DFT-r2SCAN run on FrPbF5 in Imma finished: conduction-band effective mass along a = 0.66 mₑ, electron effective mass me* along the c direction = 0.98 mₑ, me* along b = 1.0 mₑ
DFT-r2SCAN run on Sr2YAlS5 in Cmc21 finished: average Bader volume of Sr = 18.8 Å3, average Bader volume of Y = 14.3 Å3, average Bader volume of Al = 5.3 Å3, average Bader volume of S = 31.8 Å3